Computed values

Task: estimate the HSE06, with r2SCAN's spin-orbit correction result for Rb2S (rubidium sulfide) in Pnma.
Answer: calculated band gap in the photodiode 3.12 eV